Calculated properties

hybrid DFT (HSE06) run on Hf2PtS3Se3, neutral sulfur vacancy (V_S) (site 2 of 3) in a sheet, 27-atom cell, μi = μi(pure element) finished: E_form = 1.95 eV
HISS run on CoPtGe2 (space group #11) finished: mean density of states in a window of roughly ±0.4 eV centred on EF = 0.122 states/eV per atom
DFT (LDA) run on KScO2 (space group P63/mmc), (11-20) surface, 8.0 Å film finished: electron affinity = 1.20 eV
HSE03 run on Sr4RuFe3O12 (space group P4/mmm), neutral Ru-on-Fe antisite (site 1 of 3), 40-atom cell finished: total spin magnetic moment of the cell = 32 μ_B, largest single-site spin moment (m_max) = 4.062 μ_B
DFT-PBEsol run on Ba2ScO4 (space group #139), (100) surface plane, slab thickness = 10.3 Å finished: mean density of states in a window of roughly ±0.2 eV centred on EF = 1.087 states/eV per atom
v2-sregTM run on Sr2CuGaO3S (space group P4/nmm), Sn substituting for Ga, 25% Sn (remark: doubtful) finished: total spin magnetic moment of the cell = 0.288 μ_B, largest single-site spin moment (m_max) = 0.074 μ_B
PBEsol+SOC run on MoVSeTe3 (space group C2/m), sheet, 1 layer finished: theoretical Eg = 0.00 eV
HISS+SOC run on Be2HgZnSe4 (space group Cm), (010) surface, 5.8 Å film finished: ionization potential = 6.59 eV
HLE16 run on HgMg3Te4 (space group #8) finished: conduction-band effective mass = 0.18 m0
hybrid DFT (HSE06) run on Au2Ag3 (space group #43), (010) surface plane, slab thickness = 10.5 Å (remark: doubtful: a label or description may not fit the structure that was computed) finished: work function = 4.20 eV
r2SCAN+rVV10 run on W2ZrMoS8 (space group #25) finished: mean density of states in a window of roughly ±0.4 eV centred on EF = 0.246 states/eV per atom
HISS run on La3PbC (space group R-3m) finished: mean density of states in a window of roughly ±0.4 eV centred on EF = 0.411 states/eV per atom